Calculated properties

Within HISS, the (11-20) surface of Ni3C (P6322) (6.8 Å film) (remark: doubtful: it includes the strain energy of another functional's geometry) is found to have an E_surf of 2.3 J/m2.
Within r2SCAN, Ta2NbP3 (R32) is found to have an E_f of -1.0 eV per atom.
A (0001) film of Ni2Sn3 (about 11 Å thick, with Co for the outermost Ni) was studied in PBEsol, where its work function equals 4.0 eV.
Within rVV10, SrPtAl6 (P4/mmm) is found to have an electronic DOS in a window of about ±0.4 eV centered on the Fermi energy of 0.299 states/eV per atom.
Within vdW-DF-C09, the (010) surface of HfCoSi (Pnma) (5.7 Å film) (remark: doubtful: it includes the strain energy of another functional's geometry) is found to have an E_surf of 2.9 J/m2.
Neutral Ar_i in Au7Ag2 (P-31m) (calculated in a cell of 27 atoms) was studied in r2SCAN (remark: doubtful), where its electronic DOS in a window of about ±0.4 eV centered on the Fermi energy equals 0.276 states/eV per atom.
Within PET-OMat-S (machine-learned potential), BaHfP2 (C2/m) is found to have a volume per atom of 25 Å3/atom.
A thin (100)-oriented layer of Y2Ni2Sn (ca. 7 Å thick, in the ordered crystal's own setting, outermost Ni sites occupied by Ir) was studied in PBEsol (remark: doubtful), where its electronic DOS in a window of about ±0.2 eV centered on the Fermi energy equals 0.697 states/eV per atom.
Within LDA, Zr6Fe7 (R-3m) is found to have a magnetic moment per atom of 0.7 Bohr magnetons per atom.
Within r2SCAN, neutral V_Mo (site 1 of 2) in Ta3Nb2Mo2P7 (P3m1) (calculated in a cell of 42 atoms) is found to have an electronic DOS in a window of about ±0.4 eV centered on the Fermi energy of 0.327 states/eV per atom.
Within PBEsol+DMFT, a neutral Mn vacancy in SrMnNiGe2 (I-4m2) (25-atom cell) is found to have a largest lasting magnetic moment of any d shell in the paramagnetic regime of 2.831 μB and a max. d-shell μ_inst of 3.188 μB.
Within HSE03, the (001) surface plane of ZrTa5Mo6 (Immm) (20.4-Å-thick slab) is found to have an electronic DOS in a window of about ±0.2 eV centered on the Fermi energy of 0.763 states/eV per atom.
Within BLYP, Mn2CoNi (C2/m) is found to have an electronic DOS in a window of about ±0.4 eV centered on the Fermi energy of 1.386 states/eV per atom.
Neutral V_Pt (site 2 of 7) in Co3Pt13 (Amm2) (calculated in a cell of 32 atoms) was studied in PBEsol, where its electronic DOS in a window of about ±0.4 eV centered on the Fermi energy equals 1.318 states/eV per atom, its spin polarisation in the vicinity of the Fermi level equals -31.29 %, its total magnetization of the cell equals 19.44 μB and its highest spin moment of any atom equals 2.138 μB.
Within HSE06, the (010) surface plane of Sc2InAl2N5 (Imm2) (6.6-Å-thick slab) is found to have a mean nearest-neighbour (NN) spacing of 2.114 Å, a slab thickness d between the centres of the outermost atoms of 4.551 Å and a min. internuclear distance of 1.994 Å.
Within HSE06, In6PAs3Sb2 (P-4m2) is found to have a calculated largest energy gap near the Fermi level of 0.270 eV and a calculated E_LUMO − E_HOMO of 0.270 eV.
The (11-20) surface plane of LaAg2Sn (P6_3/mmc) (11.9-Å-thick slab) was studied in r2SCAN, where its electronic DOS in a window of about ±0.2 eV centered on the Fermi energy equals 0.629 states/eV per atom.
Within HSE12s, the (100) surface plane of Al2MoO6 (P4_2/mnm) (6.7-Å-thick slab) is found to have a VBM depth below vacuum of 8.6 eV.
Within r2SCAN, the (010) surface plane of Y3RhPd2InSn2 (Amm2) (13.3-Å-thick slab) is found to have a work function of 3.3 eV.
Cu2C2N2SeS (Cm) was studied in PET-OMAD-S (machine-learned potential), where its E_f equals 0.2 eV per atom.
Within r2SCAN, neutral Sc_Y in YScInAl (P4mm) (32-atom simulation cell, with respect to the elemental phases) is found to have a defect formation energy of 0.2 eV.
Cl_S (next to 3 Ti) in Hf2TiS4Se2 (P-3m1) (doped with 25% chlorine) was studied in rev-vdW-DF2, where its total magnetization of the cell equals 0.981 μB and its highest spin moment of any atom equals 0.805 μB.
K substituting for Sr in CsSrCO3F (Amm2) (1 in 4) was studied in WC (remark: doubtful: it includes the strain energy of another functional's geometry), where its substitution energy E_sub equals 4.6 eV.
Within HSE12s, a neutral Si vacancy in Sr3VSi2O8 (P-3m1) (42-atom cell) is found to have a calculated E_LUMO − E_HOMO of 0.221 eV, a total magnetization of the cell of 5 μB and a highest spin moment of any atom of 1.336 μB.
Within r2SCAN, the (100) surface plane of Sc5GeTe4 (I4/m) (9.1-Å-thick slab) is found to have a work function of 3.3 eV.
Within PBEsol, Fe_Ir (next to 8 Ir and 4 Rh) in VIr6Rh (P4/mmm) (1 in every 24 substituted) is found to have a substitution energy E_sub of 0.1 eV.
Within PBEsol, CsRbLi2Mo2O8 (P3) is found to have a static dielectric constant κ of 7.
GdLuO3 (Pnma) was studied in r2SCAN, where its magnetic moment per atom equals 1.4 Bohr magnetons per atom.
Within HSE12, the (110) surface of La2InGa (Fm-3m) (8.1 Å film) is found to have an electronic DOS in a window of about ±0.2 eV centered on the Fermi energy of 0.866 states/eV per atom.
Within r2SCAN, Hg_Cd in ordered Mg0.75Cd0.25O (Pmn2_1) (1 in every 4 substituted) is found to have a substitution energy E_sub of 1.9 eV.
B24AuSi7 (P1) (middle dopant pair) was studied in PBEsol (remark: doubtful: the cell isn't fully relaxed), where its energy change ΔE on forming the pair from isolated defects equals -0.920 eV.
Within r2SCAN, Mo_V in NaCaVO4 (Cmcm) (1 in every 4 substituted) is found to have a total magnetization of the cell of 1 μB.